r2SCAN+rVV10 run on La2CoSn in No. 160 finished: average volume per atom = 24.7 Å^3/atom
PBEsol run on Pd3PtSi8 in No. 221 finished: near-Fermi-level density of states (DOS, window half-width ≈ 0.4 eV) = 0.316 states/eV per atom